Calculated properties

Sr(NO3)2 (space group Pa-3), V(Sr) defect by r2SCAN with HSE06 band edges => (0/+) donor level above the valence band 1.08 eV, (0/+) donor level below the conduction band 4.80 eV, (2-/-) double acceptor level above the valence band 3.48 eV, (2-/-) double acceptor level below the conduction band 2.40 eV
InAsS4 (space group I-4), Mo on As's site by DD-RSH-CAM => (0/+) donor level above the valence band 1.42 eV, (0/+) donor level below the conduction band 2.15 eV, (-/0) acceptor level above the valence band 2.54 eV, (-/0) acceptor level below the conduction band 1.03 eV
α-AlAsO4, N(O) defect, 6c (0.12, 0.71, 0.79) by HSE06 => (0/+) donor level above the valence band 1.41 eV, (0/+) donor level below the conduction band 4.87 eV, (-/0) acceptor level above the valence band 3.67 eV, (-/0) acceptor level below the conduction band 2.61 eV
BaIn2Se4 (space group Fddd), K on Ba's site, site 8b at 0.12 0.12 0.62 by r2SCAN+rVV10 with HSE06 band edges (remark: further charges may be stable) => (-/0) acceptor level above the valence band 0.42 eV, (-/0) acceptor level below the conduction band 2.25 eV
cubic Sc2O3, Si(i) defect by r2SCAN with HSE06 band edges => (2+/4+) transition level above the valence band 3.52 eV, (2+/4+) transition level below the conduction band 2.17 eV, (0/2+) transition level above the valence band 4.46 eV, (0/2+) transition level below the conduction band 1.24 eV, (-/0) acceptor level above the valence band 4.92 eV, (-/0) acceptor level below the conduction band 0.77 eV
AgCuO2 (space group C2/m), V(O) defect by r2SCAN with HSE06 band edges => (-/0) acceptor level above the valence band 0.80 eV, (-/0) acceptor level below the conduction band 0.08 eV
chalcopyrite ZnSnN2, Sb(Sn) defect by HSE06 => (0/+) donor level above the valence band 1.17 eV, (0/+) donor level below the conduction band 0.00 eV
BaSrZn2O2Se2 (space group P3m1), V(O) defect, Wyckoff 1c, x = 2/3, y = 1/3, z = 0.45 by r2SCAN with HSE06 band edges (remark: further charges may be stable) => (+/2+) double donor level above the valence band 1.42 eV, (+/2+) double donor level below the conduction band 1.72 eV, (0/+) donor level above the valence band 1.76 eV, (0/+) donor level below the conduction band 1.38 eV
Ca3HfZr2N6 (space group C2/m), V(Ca) defect, Wyckoff position 2a (0, 0, 0) by DD-RSH-CAM => (2-/2+) transition level above the valence band 0.30 eV, (2-/2+) transition level below the conduction band 1.24 eV
Na3NdSc2Te6 (space group C2/m), N(Te) defect, crystallographic position 8j, x/a = 0.25, y/b = 0.18, z/c = 0.27 by r2SCAN+rVV10 with HSE06 band edges (remark: 4f levels left out) => (-/0) acceptor level above the valence band 0.02 eV, (-/0) acceptor level below the conduction band 1.49 eV
α-quartz GeO2 (space group P3121), Al(Ge)–Hf(Ge) pair by HSE06 => (-/0) acceptor level above the valence band 1.70 eV, (-/0) acceptor level below the conduction band 3.77 eV
TbSF (space group P4/nmm), V(F) defect by r2SCAN with HSE06 band edges (remark: 4f levels left out) => (0/+) donor level above the valence band 2.15 eV, (0/+) donor level below the conduction band 0.02 eV
β-Ga2O3, C(O)–Ca(Ga) pair by HSE06 (remark: the host may rearrange around C_O–Ca_Ga(+1)) => (0/+) donor level above the valence band 2.96 eV, (0/+) donor level below the conduction band 1.23 eV
orthorhombic CdP2, Ge(P) defect, Wyckoff position 4a (0.12, 0.44, 0.35) by DD-RSH-CAM => (0/+) donor level above the valence band 0.21 eV, (0/+) donor level below the conduction band 1.95 eV, (-/0) acceptor level above the valence band 0.78 eV, (-/0) acceptor level below the conduction band 1.39 eV
Cu2SiSeS2 (space group Imm2), substitutional vanadium impurity at the Cu site by r2SCAN with HSE06 band edges (remark: further charges may be stable) => (+/2+) double donor level above the valence band 0.15 eV, (+/2+) double donor level below the conduction band 1.11 eV
orthorhombic BiSbSe3 (space group Pnma), F(Se) defect, 4c (0.37, 0.25, 0.56) by HSE06 => (0/+) donor level above the valence band 1.34 eV, (0/+) donor level below the conduction band 0.00 eV